WC gives the (110) surface of CuAuNi2 [P4mm, No. 99] (5.7 Å thick film) (remark: doubtful: it includes the strain energy of another functional's geometry) a surface energy σ of 2.17 J/m2.
DFT-HSE06 predicts that AgBiOSe [P4/nmm] has a formation energy of -0.63 eV per atom.